DFT results

HSE gives ZnPd2Mg in Fm-3m a calculated E_gap of 0.00 eV.

DFT-LDA predicts that HgCd2Mg3Se6 in P3m1 (under 4 GPa) has a harmonic mean of the directional hole effective masses of 0.306 m_e.